Simulation summary

monoclinic AlAsGa2Te3 (#8) by r2SCAN+rVV10 => rms displacement along one axis at 0 K (Ga) 0.045 Å, rms displacement along one axis at 0 K (Al) 0.054 Å, rms displacement along one axis at 0 K (As) 0.042 Å, rms displacement along one axis at 0 K (Te) 0.041 Å
orthorhombic tin selenide (#62) by r2SCAN+SOC (remark: The undoped crystal's own electrons and holes change the coefficient by 10 μV/K or more up to 10¹⁸ per cm³ at 900 K, and the second set's often at heavier doping and lower temperature too. Those values hang on the gap, and on giving electrons and holes the same relaxation time. r2SCAN usually makes a gap too narrow. HSE06 gives these bands a gap of 1.01 eV) => undoped Seebeck coefficient (b, 900 K) -4 μV/K